First-principles data

formula	symmetry	case	functional	remark	result
Y4CTe2	C2/m	-	LDA	doubtful: it includes the strain energy of another functional's geometry	E_f -1.0 eV/atom
ScNiAlN(100) slab	P4/nmm	t_film = 9.9 Å	r2SCAN	-	mean NN distance 2.066 Å; slab thickness between the outermost nuclei 9.006 Å; minimum distance between any two atoms 1.861 Å
WCoPt2	Cmcm	-	PBEsol	-	R(589 nm) 62.53 %; index of refraction at 589 nm 4.767; k (589 nm) 4.199; index of refraction at 193 nm 1.377; k (193 nm) 2.258
CdZn4O5	I-4m2	bismuth at the cadmium position, 1 in every 5 substituted	LDA	doubtful: it includes the strain energy of another functional's geometry	energy of substitution 1.3 eV
Nb8V2Mo(001) slab	C2/m	t_film = 10.6 Å	HSE06	-	electron work function 3.9 eV
In3Al5N8	Cm	magnesium at the aluminum position (site 4 of 5), 1 in every 10 substituted	RS-DDH	-	theoretical occupied-unoccupied gap 0.000 eV; maximum site-projected spin moment 0.168 μB
BaAgTeF	P4/nmm	-	HSE06	-	theoretical widest DOS gap near the Fermi level E_F 2.441 eV; theoretical occupied-unoccupied gap 2.441 eV
Ti4AlN3	P63/mmc	Ca substituting for Ti (3-fold site), 3.12% Ca	HSE06	doubtful	total spin magnetic moment of the cell 0.500 μB; maximum site-projected spin moment 0.077 μB
BiAs3Se6(010) slab	P2_1/m	t_film = 7.7 Å	LDA	doubtful: it includes the strain energy of another functional's geometry	γ_surf 0.4 J/m2
H3CdSI3	P1	two-dimensional crystal, 1L	LDA	-	directional harmonic mean hole mass ⟨1/m_h*⟩⁻¹ 1.243 m₀
Cu2HgGeS2Te2	Fmm2	-	PBEsol	-	cell volume per atom 24 A^3/atom
Pt2Au	I4/mmm	-	PBEsol	-	E_f 0.1 eV/atom
211 MAX phase Ta2AlC	-	beryllium at the aluminum position, 25% Be substitution	r2SCAN	-	mean density of states in a window of roughly ±0.4 eV centred on E_F 0.340 states/eV per atom
HfRhP	P31m	neutral hafnium-on-rhodium antisite defect, 27-atom supercell	PBEsol	-	mean density of states in a window of roughly ±0.4 eV centred on E_F 0.473 states/eV per atom
ThIr2Ge2	Cmme	indium at the germanium position (5-fold site), 1 in every 12 substituted	PBEsol	-	mean density of states in a window of roughly ±0.4 eV centred on E_F 0.526 states/eV per atom
Pb5S3SeTe	Imm2	neutral Se interstitial, 30-atom cell	HSE06	-	theoretical widest DOS gap near the Fermi level E_F 0.948 eV; theoretical occupied-unoccupied gap 0.948 eV